{"compound": "antipolar orthorhombic (Pbca) ZrO2 co-doped with 6.25 cat.% La and 6.25 cat.% Nb", "system": "on a (001) polar-phase template at -2% epitaxial strain, in its own energetically favored orientation, one Zr28La2Nb2O64 quasirandom configuration", "method": "HSE06 on r2SCAN+rVV10 geometries", "remark": "not checked against measurements", "relative energy (polar Pca2_1 film = 0) [meV per formula unit]": -29.0}
{"compound": "La-substituted m-phase HfO2 (P21/c) with a La cation fraction of 12.5% and a compensating O-vacancy fraction of 3.12%", "system": "on a (001) polar-phase template at -2% epitaxial strain, in its own energetically favored orientation, one Hf28La4O62 quasirandom configuration", "method": "HSE06 on r2SCAN+rVV10 geometries", "remark": "not checked against measurements; the polar phase is strongly distorted", "relative energy (polar Pca2_1 film = 0) [meV per formula unit]": -8.1}
{"compound": "polar orthorhombic (Pca21) HfO2 with Ti on 6.25% of the cation sites", "system": "on a (001) polar-phase template at 0% epitaxial strain, in its own energetically favored orientation, one Hf30Ti2O64 quasirandom configuration", "method": "r2SCAN+rVV10", "remark": "not checked against measurements", "relative energy (polar Pca2_1 film = 0) [meV per formula unit]": 0.0}
{"compound": "Be-substituted m-phase ZrO2 (P21/c) with a Be cation fraction of 3.12% and a compensating O-vacancy fraction of 1.56%", "system": "on a (111) polar-phase template at +2% epitaxial strain, in its own energetically favored orientation, one Zr31BeO63 quasirandom configuration", "method": "DFT (LDA)", "remark": "not checked against measurements", "relative energy (polar Pca2_1 film = 0) [meV per formula unit]": -26.1}
{"compound": "La-substituted m-phase ZrO2 (P21/c) with a La cation fraction of 6.25% and a compensating O-vacancy fraction of 1.56%", "system": "on a (001) polar-phase template at +2% epitaxial strain, in its own energetically favored orientation, one Zr30La2O63 quasirandom configuration", "method": "DFT (PBEsol)", "remark": "not checked against measurements", "relative energy (polar Pca2_1 film = 0) [meV per formula unit]": -52.0}
{"compound": "HfO2 + 6.25 at.% Ce (cation basis), orthorhombic Pbca, antipolar", "system": "on a (001) polar-phase template at +3% epitaxial strain, in its own energetically favored orientation, one Hf30Ce2O64 quasirandom configuration", "method": "DFT (LDA)", "remark": "not checked against measurements", "relative energy (polar Pca2_1 film = 0) [meV per formula unit]": -27.3}
{"compound": "orthorhombic antipolar Hf0.5Zr0.5O2 (space group No. 61, Pbca) containing lutetium on 6.25% of its cation sites and charge-balancing oxygen vacancies on 1.56% of its O sites", "system": "on a (111) polar-phase template at -2% epitaxial strain, in its own energetically favored orientation, one Hf15Zr15Lu2O63 quasirandom configuration", "method": "DFT (r2SCAN)", "remark": "not checked against measurements", "relative energy (polar Pca2_1 film = 0) [meV per formula unit]": -11.9}
{"compound": "Zn-doped polar orthorhombic ZrO2 (Pca2₁) with Zn on 3.12% of cation sites and charge-compensating vacancies on 1.56% of O sites", "system": "on a (001) polar-phase template at +2% epitaxial strain, in its own energetically favored orientation, one Zr31ZnO63 quasirandom configuration", "method": "DFT (LDA)", "remark": "not checked against measurements", "relative energy (polar Pca2_1 film = 0) [meV per formula unit]": -12.5}